Computed values

| formula | system | method | remark | result |
|---|---|---|---|---|
| hydroxylated (0001) surface of α-Al$_{2}$O$_{3}$ at a bridging OH coverage of 15.3 nm⁻² | band of the Al-O stretch of OH bonded to two Al (mixed with the motion of the slab's own bonds; one mode per cell) at the reacting site after the step O-H* + SiMe2(NMe2)2 → O-SiMe2(NMe2)* + HNMe2, 1.4 nm² per periodic cell | PBEsol | the product may have lower forms | average length of the stretching bonds 1.822 Å |
| clean Si(111)-2×2 with adatoms | band of the symmetric C-H stretch of CH3 bonded to Si (one mode per cell) at the reacting site after the step SiH3CH3(g) → SiH2CH3* + H* (at an adatom and the nearest rest atom (bare Si and bare Si)), 1.5 nm² per periodic cell | rev-vdW-DF2 | the product may have lower forms | average length of the stretching bonds 1.102 Å |
| α-cristobalite SiO2(101) with 4.9 single silanols per nm² | band of the Si-O stretch of OH bonded to Si (mixed with the bend of OH bonded to Si; motion of the slab's own bonds; 4 modes per cell) at the reacting site before the step O-H* + Ru(EtCp)(dmpd) → O-Ru(EtCp)* + Hdmpd (dmpd = 2,4-dimethylpentadienyl), 1.6 nm² cell | r2SCAN+rVV10 | - | average length of the stretching bonds 1.630 Å; bond-parallel Cartesian force constant k$_{∥}$ between the two bonded atoms 26.4 eV/Å²; relative contribution of the named vibration to the band 50 % |
| clean (0001) surface of the β polymorph of Si$_{3}$N$_{4}$ | band of the symmetric C-H stretch of CH3 bonded to C (3 modes per cell) at the reacting site after the step Hf(NEtMe)4 → Hf(NEtMe)3* + NEtMe*, 1.5 nm² per periodic cell | r2SCAN+rVV10 | the product may have lower forms | average length of the stretching bonds 1.094 Å; bond-parallel Cartesian force constant k$_{∥}$ between the two bonded atoms 29.6 eV/Å² |
| hydroxyl-terminated monoclinic HfO$_{2}$($\bar{1}$11) with 2.3 terminal and 2.3 bridged OH per nm² | band of the Hf-Cl stretch of Cl bonded to Hf (mixed with the skeletal bend at Hf bonded to three Cl and three O; skeletal bend at Hf bonded to Cl and six O; one mode per cell) at the reacting site after the step O-H* + HfCl4 → O-HfCl3* + HCl, 1.3 nm² per periodic cell | PBEsol | the product may have lower forms | average length of the stretching bonds 2.345 Å |